ordered Cd$_{0.75}$Hg$_{0.25}$Te (space group Pm), neutral V$_\text{Hg}$ defect, supercell of 32 atoms; PBEsol (remark: doubtful: the moment doesn't fit the electron count, so bands are partly filled on this k-mesh); total magnetization of the cell: 0.857 Bohr magnetons; largest on-site spin moment: 0.087 Bohr magnetons